| crystal | symmetry | system | theory | remark | γ_surf [J/m2] |
|---|---|---|---|---|---|
| monoclinic CsCu₂Cl₂I (100) surface | P2₁/m | 7.1 Å film | PBEsol | - | 0.14 |
| rhombohedral Pd₂Te₃ (101̄1) surface | R3̄m | 14.3 Å film | PBEsol | - | 0.73 |
| rhombohedral BiInF₆ (112̄0) surface | R3̄ | 11.7 Å film | PBEsol | - | 0.48 |
| tetragonal Sr₅Au₄Ge (101) surface | P4/mmm | 11.0 Å film | r²SCAN+SOC | doubtful: it includes the strain energy of another functional's geometry | 0.81 |
| tetragonal Cu₈Ge (100) surface | I4/mmm | 3.8 Å film | PBEsol | - | 1.83 |
| Sc2Te3 | C2/m | (010) surface, 6.1 Å film | PET-MAD-S 1.6 (machine-learned potential) | - | 0.40 |
| beta-NaGaO₂ (010) surface | - | 7.2 Å film | BEEF-vdW | doubtful: it includes the strain energy of another functional's geometry | 1.08 |
| Rh2WO6 | P42/mnm | (001) surface, 13.5 Å film | PET-OMat-S (machine-learned potential) | - | 1.44 |